PET-OMat-S (machine-learned potential) predicts that AlNi3Pt4 in I4/mmm (remark: doubtful: the cell and its end members may not have kept one structure) has a formation energy referenced to the P4/mmm phases of NiPt and AlPt of -75.96 meV per atom.